Computed values

- GaSb (space group #216), (111) ESF, repeated every 57 Å: DFT-r2SCAN (remark: not checked against measurements; a shift away from the gap comes only from the repetition) theoretical band gap reduction 0.009 eV, valence band maximum relative to that of the perfect crystal 0.021 eV, E<sub>CBM</sub> − E<sub>CBM</sub>(perfect crystal) 0.012 eV
- monoclinic Hf<sub>0.5</sub>Zr<sub>0.5</sub>O<sub>2</sub>, space group P21/c, with Si substituted on 9.38% of the cation sublattice, stress-free, one quasi-random Zr15Hf14Si3O64 cell: r2SCAN+rVV10 (remark: the monoclinic phase is strongly distorted) mean Z* of Si 4.00 e, mean Z* of Hf 5.15 e, mean Z* of Zr 5.22 e, mean Z* of O -2.54 e
- CH3CCH adsorbed on Ni-terminated δ-Ni2Si(100) (axes b < a < c): detailed balance with unit sticking on RPBE//rev-vdW-DF2 (remark: the same calculation in rev-vdW-DF2 missed its lab check on binding energies) log10(k<sub>des</sub>/s⁻¹) at 200 °C 5.9, log10(k<sub>des</sub>/s⁻¹) at 300 °C 7.9, log10(k<sub>des</sub>/s⁻¹) at 400 °C 9.2
- Ti(CH3CH(CH3)O)3(NH) adsorbed on N/Ti-terminated TiN(100): rev-vdW-DF2 net QTAIM charge on the adsorbate -1.11 e, adsorption-induced work function shift Δφ for a surface area of 1.34 nm² per adsorbate -0.36 eV, highest-frequency harmonic mode of the adsorbate 3409 cm^-1
- the gas-phase ligand exchange CuI + SiH2Cl2 → CuCl + SiH2ClI: transition-state theory with Eckart tunneling on PW6B95-D3(BJ)//ωB97X-D3(BJ) (remark: not checked against measurements) log10 of the high-pressure-limit rate constant (cm³ molecule⁻¹ s⁻¹) at 100 °C -17.7, log10 of the high-pressure-limit rate constant (cm³ molecule⁻¹ s⁻¹) at 200 °C -16.0, log10 of the high-pressure-limit rate constant (cm³ molecule⁻¹ s⁻¹) at 300 °C -15.3, log10 of the high-pressure-limit rate constant (cm³ molecule⁻¹ s⁻¹) at 400 °C -15.0
- gas-phase reaction WCl2(OH)4 → WCl2(OH)3 + OH: PBE0-D3(BJ) (remark: not checked against measurements) bond dissociation enthalpy (BDE) at 298 K 299.3 kJ/mol, entropy of reaction at 298 K and 1 bar 163 J/(mol K)
- adsorbate-free Ru (0001) facet, F atom (in C2H6FSi; bonded to Si, and to Ru of the surface) of reacted SiMe3F (split into C2H6FSi (on Ru) and CH3 (on Ru)), coverage 0.99 per nm²: r2SCAN ΔSCF on r2SCAN+rVV10 geometries (remark: not checked against measurements; other products may be lower) core-level F 1s binding-energy shift (relative to F bonded to Si in gaseous SiMe3F, after adding the adsorbate-free surface's work function) -1.61 eV, initial-state part of the F 1s shift (relative to F bonded to Si in gaseous SiMe3F, after adding the adsorbate-free surface's work function) 1.62 eV, final-state (screening) part of the F 1s shift (relative to F bonded to Si in gaseous SiMe3F, after adding the adsorbate-free surface's work function) -3.23 eV
- SiH3CH3 adsorbed on Si-terminated MnP-type RhSi(011) (axes b < a < c): rev-vdW-DF2 (remark: this method missed its lab check on binding energies) free energy of adsorption with harmonic vibrational contributions at 200 °C and 10 Pa 0.63 eV, free energy of adsorption with harmonic vibrational contributions at 300 °C and 10 Pa 0.85 eV, free energy of adsorption with harmonic vibrational contributions at 400 °C and 10 Pa 1.08 eV
- vapor-phase ligand metathesis of Ti(CH<sub>3</sub>)Cl<sub>3</sub> with Si<sub>2</sub>H<sub>6</sub> giving TiH(CH<sub>3</sub>)Cl<sub>2</sub> and SiH<sub>3</sub>SiH<sub>2</sub>Cl: transition-state theory with Eckart tunneling on PBE0-D3(BJ)//ωB97X-D3(BJ) (remark: not checked against measurements) log10 of the high-pressure-limit rate constant (cm³ molecule⁻¹ s⁻¹) at 100 °C -29.0, log10 of the high-pressure-limit rate constant (cm³ molecule⁻¹ s⁻¹) at 200 °C -26.0, log10 of the high-pressure-limit rate constant (cm³ molecule⁻¹ s⁻¹) at 300 °C -24.0, log10 of the high-pressure-limit rate constant (cm³ molecule⁻¹ s⁻¹) at 400 °C -22.6
- Si adatom on the Si/Ta-terminated (11-20) surface of C40 TaSi<sub>2</sub>, ideal cut, lowest-energy termination: PBEsol + transition-state theory with r2SCAN vibrations (remark: the same calculation in r2SCAN missed its lab check on pure metals' adatoms; this ideal face wouldn't be stable in equilibrium) log10 D of the defect itself, not weighted by its concentration, in cm²/s at 300 °C along [001] -13.9
- dissociative attachment process e + NH<sub>2</sub>Br → Br⁻ + NH<sub>2</sub> in the gas phase: PBE0-D3(BJ)//ωB97X-D3(BJ) (remark: not checked against measurements) reaction threshold energy from thermochemistry at 0 K -1.13 eV
- aqueous equilibrium [TiCl(OH)(H2O)4]²⁺ + Cl⁻ + H⁺ ⇌ [TiCl2(H2O)4]²⁺ + H2O: ωB97M-V/SMD//B3LYP-D4 with 12 explicit outer waters (remark: not checked against measurements, and ωB97M-V/SMD's mean absolute error on binding constants is 1.8 log units) decimal logarithm of the equilibrium constant K at 25 °C -13.2, standard free energy of reaction (ΔG°_r, 25 °C) 75.1 kJ/mol
- wurtzite AlN (space group P63mc), O on N's site next to a vacancy of N, in its lowest form at each charge: DD-r2SCAN (remark: the pair may not be bound; its two charges lie on unlike sites or axes; not checked against measurements) (2+/+) level relative to the valence band maximum 3.98 eV, pressure coefficient of the (+2/+1) transition level relative to the valence band maximum -2 meV/GPa, pressure coefficient of E<sub>C</sub> − ε(+2/+1) 46 meV/GPa
- rutile TiO2 with 2 Y for Ti and 1 O vacancy in 8 formula units, lowest arrangement found, (110) film clamped to the lattice of SnO2, space group Imm2, the ideal rutile cell's axes a ≤ b: DFT (LDA) (remark: not checked against measurements; for one orientation of the dopants) cell parameter a 4.675 Å, cell parameter along the b axis 4.675 Å, cell parameter along the c axis 3.197 Å, V/f.u. 34.82 Å³, largest cell-angle deviation Δθ<sub>max</sub> from 90° 4.6 deg
- dissociative attachment process e + ReO<sub>2</sub>Cl<sub>3</sub> → O + ReOCl<sub>3</sub>⁻ in the gas phase: PBE0-D3(BJ)//ωB97X-D3(BJ) (remark: not checked against measurements) reaction threshold energy from thermochemistry at 0 K 1.85 eV
- gaseous SiCl4(NHMe2), name: tetrachloro(dimethylamine)silicon: binary-encounter-Bethe (BEB) theory on Hartree-Fock orbitals with an ωB97M-V threshold (remark: not checked against measurements) Maxwell-averaged electron ionisation rate coefficient ⟨σv⟩ at T<sub>e</sub> = 2 eV 3.9e-16 m³/s, Maxwell-averaged electron ionisation rate coefficient ⟨σv⟩ at T<sub>e</sub> = 3 eV 3.7e-15 m³/s, Maxwell-averaged electron ionisation rate coefficient ⟨σv⟩ at T<sub>e</sub> = 5 eV 2.7e-14 m³/s, Maxwell-averaged electron ionisation rate coefficient ⟨σv⟩ at T<sub>e</sub> = 10 eV 1.5e-13 m³/s
- the reaction Al(CH3)3F* → Al(CH3)3* + F* on Al-terminated γ-TiAl(110): r2SCAN+rVV10//rev-vdW-DF2 (remark: the same calculation in rev-vdW-DF2 missed its lab check; the surface itself rearranges; DFT didn't follow the whole path; the slab's lower magnetic state isn't used; further bonds break past the saddle) transition-state energy relative to the adsorbed reactant 0.71 eV
- unsupported 3-cation-layer (110) slab cleaved from ferroelectric o-Hf<sub>0.5</sub>Zr<sub>0.5</sub>O<sub>2</sub> (Pca21), polar axis c, Hf and Zr in alternate planes, bare: HSE06 on r2SCAN+rVV10 geometries (remark: not checked against measurements; it may have no barrier to the lower form; only metastable) specific surface energy (mean of both faces) 1.8 J/m², energy with respect to the bulk monoclinic (P21/c) phase 1450.5 meV per cation, abs(E<sub>vac</sub>(top face) − E<sub>vac</sub>(bottom face)) 0.03 eV
- bare Mo(110), Hf atom (in C10H9ClHf; bonded to 10 C and Cl, and to 3 Mo of the surface) of reacted HfCp2Cl2 (split into C10H9ClHf (on Mo), H (on Mo) and Cl (on Mo)), coverage 0.89 per nm²: PBEsol ΔSCF on r2SCAN+rVV10 geometries (remark: its lab check passed, but had no case like this; its calibration, in a metal, may not carry over; other products may be lower; less sure for a transition metal in a compound) Hf 4f7/2 binding energy (referenced to the Fermi level, calibrated to one measured line) 15.35 eV
- gaseous Ir(dmae), name: (2-dimethylaminoethoxo)iridium: B2GP-PLYP-D3(BJ)//ωB97X-D3(BJ) (remark: not checked against measurements) vertical ionisation energy (VIE) 6.29 eV, IE_ad 6.12 eV, vertical electron affinity 0.14 eV
- gas-phase abstraction Ir(MeCp)(chd) + CH3 → Ir(cyclo[CH2CHCHCHCHCH])(MeCp) + CH4, chd: 1,3-cyclohexadiene: transition-state theory with Eckart tunneling on ωB97M-V//ωB97X-D3(BJ) (remark: not checked against measurements) decadic logarithm of the fraction of reactive collisions in the infinite-pressure limit at 100 °C -8.7, decadic logarithm of the fraction of reactive collisions in the infinite-pressure limit at 200 °C -7.9, decadic logarithm of the fraction of reactive collisions in the infinite-pressure limit at 300 °C -7.3, decadic logarithm of the fraction of reactive collisions in the infinite-pressure limit at 400 °C -6.9
- Si(111), with one H on each top Si atom, surface Si atom (bonded to 2 Si, and to 2 F of the adsorbate; 0.6 Å above the adsorbate-free surface's top heavy atom) beside reacted F2 (split into 2 × F (on Si)), coverage 0.87 per nm²: r2SCAN on r2SCAN+rVV10 geometries (remark: other products may be lower) Q<sub>Bader</sub> of Si (ground state) 1.54 e, Bader atomic charge q(Si) in the core-hole final state, hole charge counted 0.90 e
- α-quartz O<sub>2</sub>Si (space group #154), C<sub>O</sub>, charge -2, atom: C with 3 Si at 1.75 to 1.78 Å, part of the defect: r2SCAN ΔSCF (remark: such values missed their lab check) ΔE<sub>B</sub>(C 1s) relative to C_Si (q = 0) -12.38 eV, C 1s BE shift due to initial-state effects, relative to the C-on-Si defect at q = 0 -11.24 eV, final-state contribution to the C 1s core-level shift relative to C on the Si site in charge state 0 -1.14 eV
- fragmentation of an isolated CF<sub>3</sub>NO molecule into CF<sub>3</sub>⁻ and NO upon electron attachment, parent molecule: trifluoronitrosomethane: ωB97M-V//ωB97X-D3(BJ) (remark: not checked against measurements) reaction threshold energy from thermochemistry at 0 K -0.09 eV
- F on O's site in amorphous Ga-Zn oxide (Ga:Zn = 1:5), at an O site originally bonded to Zn at 1.90 Å, Zn at 1.95 Å, Zn at 1.99 Å, Zn at 2.06 Å: HSE06 (relaxed in HSE06) (remark: a learned potential made the glass; not checked against measurements; one site in one model; includes a lasting rearrangement of the glass) (+/-) level's depth below the conduction band minimum -0.32 eV
- Al<sub>3</sub>Sc (space group #221), V<sub>Sc</sub>: PBEsol + transition-state theory with r2SCAN vibrations (remark: the same calculation in r2SCAN missed its lab check on diffusion in compounds; a lower path may exist) log10 D<sub>d</sub> (D<sub>d</sub> in cm²/s, diffusivity of the defect itself, T = 300 °C) -29.7
- gaseous propane (C3H8), C atom (bonded to 3 H and C; one of 2 alike), isolated molecule: HSE06 ΔSCF on r2SCAN+rVV10 geometries C 1s binding energy (referenced to the vacuum level, calibrated to one measured line) 290.54 eV, C 1s BE shift from C with 4 bonded H neighbors in CH<sub>4</sub> vapor -0.30 eV
- the gas-phase reaction ZrH2 → ZrH + H: a collision-limit estimate on CCSD(T)//PBE0-D3(BJ) (remark: not checked against measurements; a ground state's spin is unsure; spin-orbit coupling is treated only roughly) log₁₀ of the upper-bound high-pressure-limit rate coefficient in s⁻¹ at 200 °C -18.1, log₁₀ of the upper-bound high-pressure-limit rate coefficient in s⁻¹ at 300 °C -12.2, log₁₀ of the upper-bound high-pressure-limit rate coefficient in s⁻¹ at 400 °C -8.0
- free-standing monolayer 1H-MoS<sub>2</sub> at 4% biaxial tension with two S vacancies, one in each face and as close as possible, plus one adsorbed Ni atom, where it lands: r2SCAN+rVV10 electrons lost by Ni according to Bader charge analysis -0.06 e, site-projected moment of Ni (Hirshfeld scheme) 0.00 Bohr magnetons, total magnetic moment 0 Bohr magnetons, shortest Ni-Mo distance 2.48 Å
- reaction CF<sub>3</sub>SO<sub>3</sub>H⁺(g) → SO<sub>2</sub>(OH)⁺(g) + CF<sub>3</sub>(g), parent molecule: trifluoromethanesulfonic acid: ωB97M-V//ωB97X-D3(BJ) (remark: not checked against measurements) dissociation energy at 0 K 1.02 eV
- 4H-CSi, nearest-neighbor V<sub>C</sub>–V<sub>C</sub> pair, 4H polytype, charge -1, spin 1/2, on the quasi-cubic site of C and the quasi-cubic site of C, about C1 symmetry, nucleus: C with 4 Si at 1.88 to 1.90 Å, 1.88 Å from the atom with the most spin: r2SCAN on HSE06 geometries (remark: in a test radical the isotropic part was over 25% off the all-electron value) ¹³C Fermi contact term a 21.7 MHz, ¹³C anisotropic hyperfine parameter b (A∥ = a + 2b) 3.56 MHz
- a free-standing (010) film of 6 cation layers cut from monoclinic (P21/c) ZrO2, 1×2 cell, bare: HSE06 on r2SCAN+rVV10 geometries (remark: not checked against measurements; the k-mesh can miss a band edge) electron affinity E<sub>vac</sub> − E<sub>C</sub> (bulk E<sub>C</sub>, avg. of both faces) 3.60 eV